Calculated properties

Within PBE, TaTiCN (P4/mmm) is found to have a mean density of states in a window of roughly ±0.4 eV centred on EF of 0.363 states/eV per atom. NiFeLuB2C (No. 119) was studied in PBE (remark: doubtful), where its mean density of states in a window of roughly ±0.4 eV centred on EF equals 0.585 states/eV per atom and its near-EF spin polarization equals -50.34 %. Within BLYP, Ta2CrTiO8 (No. 44) is found to have a mean density of states in a window of roughly ±0.4 eV centred on EF of 0.392 states/eV per atom, a near-EF spin polarization of 15.11 % and a highest spin magnetic moment among all atomic sites of 2.819 μ_B. Within PBEsol, Sb incorporated on the Sn sublattice (Sb_Sn) in GeSiCSn (No. 156) (1-in-9 replacement) is found to have a mean density of states in a window of roughly ±0.4 eV centred on EF of 0.145 states/eV per atom. Within r²SCAN, a two-dimensional crystal of TiWTe4 is found to have a mean density of states in a window of roughly ±0.4 eV centred on EF of 0.597 states/eV per atom. Within r²SCAN+SOC, Zn3V (No. 221) is found to have a mean density of states in a window of roughly ±0.4 eV centred on EF of 0.491 states/eV per atom. ThNi2 (Fd-3m) was studied in r²SCAN+rVV10, where its mean density of states in a window of roughly ±0.4 eV centred on EF equals 0.960 states/eV per atom. Within r²SCAN, As incorporated on the Si sublattice (As_Si) in SiGe (No. 45) (25% As doping) is found to have a mean density of states in a window of roughly ±0.4 eV centred on EF of 0.270 states/eV per atom.